Q: What does HSE06 on r²SCAN geometries give for an O atom (bonded to 2 In and 1 Zn; 3.21 Å from the defect) at interstitial H (charge -1; as H on metal; nearest metals Ga at 1.6 Å, Zn at 3.1 Å, Zn at 3.2 Å, Ga at 3.2 Å and Zn at 3.3 Å) in a-InGaZnO4 at a low density of 5.24 g/cm³ (remark: such values missed their lab check; a learned potential made the glass; usually not the lowest form at this charge)?
A: The oxygen-17 quadrupolar coupling C_Q is 5.31 MHz.